r2SCAN molecular dynamics gives one impact of a neutral 15 eV Ar atom on pristine tungsten (110) surface (incidence along the surface normal, impact parameter 0.87 Å with respect to first-layer W and 0.84 Å with respect to W at 2.1 Å depth, surface temperature 0 K, depth counted downward from the top host atom) (remark: one trajectory, not a mean) an Ek(slab) after 47.9 fs of 4.27 eV, an Ek(slab) after 59.5 fs of 3.90 eV, an Ek(slab) after 80 fs of 2.14 eV, an Ek(slab) after 89.8 fs of 2.26 eV, an Ek(slab) after 99.5 fs of 2.29 eV and an Ek(slab) after 118.8 fs of 1.65 eV.